Calculated properties

Task: estimate the HSE06 on r²SCAN geometries result for the Frank partial of interstitial type in aluminum arsenide [F4̄3m] (b = 1/3⟨111⟩, line direction ⟨110⟩, stacking fault on (111), lowest-energy core structure found, dislocation dipole array with core separation 19 Å) (remark: this method missed its lab check; the cell has little or no gap, so it may not be converged).
Answer: highest occupied level relative to the bulk VBM, over both cores (bulk band gap 2.09 eV) 1.06 eV and lowest empty electronic level of the two cores, referenced to the bulk E_v (E_g,bulk = 2.09 eV) 1.31 eV

Q: What does HSE06 give for polar orthorhombic (Pca21) Hf0.5Zr0.5O2 with Mg on 3.12% of the cation sites and compensating vacancies on 1.56% of the O sites (stress-free, one quasi-random Zr16Hf15MgO63 cell, single domain, axis 1 the long one and 3 along the polarization as counted from fluorite) (remark: not checked against measurements)?
A: The C44 is 87 GPa, the C55 is 77 GPa and the C66 is 118 GPa.

Task: estimate the BEEF-vdW on rescaled rev-vdW-DF2 geometries result for Si in place of one Ti atom 1.0 Å below the Si-terminated C54-TiSi2(111) surface (a < b < c setting) (remark: the same calculation in rev-vdW-DF2 missed its lab check on pure metals; the clean surface is partly reconstructed; a whole plane shifted sideways, so it may depend on the slab's size).
Answer: formation energy of substitutional Si on the Ti site (referenced to the elemental solids) 2.66 eV and ΔE_seg (this site minus the equivalent site at 4.7 Å depth) -1.43 eV

Task: estimate the r²SCAN+rVV10 result for a rearranged model of NH₂- and NH-bearing amorphous Si₃N₄ with HF adsorbed at an areal density of 1.7 nm⁻² (1.16 nm² surface cell) (remark: a rebuilt layer, which a real surface needn't reach; one patch of a glass that a learned potential made).
Answer: q_F from Bader charge analysis, averaged over added F with 1 Si in the first coordination shell -0.89 e and r(F-Si), average bond length for added F atoms bonded to 1 Si 1.605 Å

Q: What does ωB97M-V//ωB97X-D3(BJ) give for gaseous Ge(acac) (name: (acetylacetonato)germanium) (remark: not checked against measurements)?
A: The adiabatic IE is 5.37 eV.

Q: What does r2SCAN give for β-Ga₂O₃ (C2/m) with 4.17% Nb occupancy of the Ga sublattice (N_Nb = 1.6×10²¹ cm⁻³) (neutral dopant in a periodic supercell, site coordinated by 6 O, undoped r2SCAN lattice parameters, C_s site symmetry, without SOC) (remark: the same calculation in HSE06 missed its lab check; dopant states pin the Fermi level, so the carrier count is an estimate)?
A: The E_F − E_VBM is 3.874 eV, the increase in the optical gap ΔE_g,opt is 0.914 eV, the electron conductivity effective mass is 0.398 m_0 and the ω_p (unscreened) is 1.39 eV.

Q: What does harmonic transition-state theory on rev-vdW-DF2 give for the reaction IrF2* + H* → IrF* + HF* on Ir(211) precovered with 3.7 N per nm² (surface cell area 1.09 nm²) (remark: this method missed its lab check on clean surfaces' barriers; an adsorbed state may be short-lived)?
A: The log10 of the forward rate constant in s⁻¹ at 200 °C, per site at unit coverages is 11.2, the log10 of the forward rate constant in s⁻¹ at 300 °C, per site at unit coverages is 11.5 and the log10 of the forward rate constant in s⁻¹ at 400 °C, per site at unit coverages is 11.7.

Task: estimate the r²SCAN+rVV10 result for an extra W atom on the Se side of free-standing Janus monolayer WSSe in the 2H phase (remark: the same atoms are lower as another defect; not checked against measurements).
Answer: binding energy of the free neutral atom to the sheet (positive if bound) 1.09 eV